SrBiVO5 in P-1 was studied in r²SCAN+U, where its calculated band gap once filled with Li equals 1.13 eV.
K1 O6 U2 in No. 225 was studied in r2SCAN, where its calculated band gap once filled with Li equals 1.61 eV.